Simulation summary

Nb5O12 in No. 82 by r²SCAN -> volume 13.6 Å³/atom
CsPH2 in No. 38 by r²SCAN -> net magnetic moment 0.00 μB/atom
NiRb2O3 in No. 12 by r²SCAN+U -> formation energy -1.17 eV/atom
Ti3Te2S2Cl4 in No. 10 by HSEsol -> volume 25.0 Å³/atom